First-principles data

With r2SCAN meta-GGA, we obtain for Sc on Si's site next to interstitial H in 4H-SiC (space group P63mc) (on the quasi-cubic site of Si, net spin 1 μB at charge -1 and 0 μB at charge -2, in a metastable form at charge -1) (remark: one charge is never the lowest (negative U); from an extrapolated curve; such barriers missed their lab check, and real ones can be far lower) a classical barrier to hole trapping by the defect in charge state -2, from configuration-coordinate curves of 0.62 eV.
With r2SCAN meta-GGA, we obtain for an oxygen divacancy in monoclinic HfO₂ (4-fold Hf-coordinated O site (mean distance 2.20 Å) and 4-fold Hf-coordinated O site (mean distance 2.20 Å), total magnetic moment 0 μB for q = 0 and 1 μB for q = -1, metastable configuration for q = 0) (remark: such barriers missed their lab check, and real ones can be far lower) an electron capture barrier E_b (classical, CCD, initial charge state q = 0) of 0.00 eV and a ΔE_b for e⁻ capture (Marcus), initial charge state 0 of 0.00 eV.
With DD-r2SCAN, we obtain for Re on Ga's site in β-Ga2O3 (space group C2/m) (on the Ga site with 6 O neighbours at a mean 2.00 Å, net spin 0 μB at charge +4 and 1 μB at charge +3, in a metastable form at charge +4) (remark: the carrier changes its orbital on the way; the host also self-traps holes; such barriers missed their lab check, and real ones can be far lower) a classical barrier to hole trapping by the defect in charge state +3, from configuration-coordinate curves of 0.02 eV and a Marcus activation energy for hole capture by the defect in charge state +3 of 0.02 eV.